Calculated properties

RPBE//rev-vdW-DF2 predicts that HI* on Ru(0001) bearing 3.1 pre-adsorbed N,N′-dimethylacetamidinate (Me-amd) ligands per nm² (1.59 nm² cell, Me-amd: N,N'-dimethylacetamidinate) (remark: the same calculation in rev-vdW-DF2 missed its lab check on clean surfaces) has an adsorption energy ΔE_ads (exothermic negative) of 0.18 eV.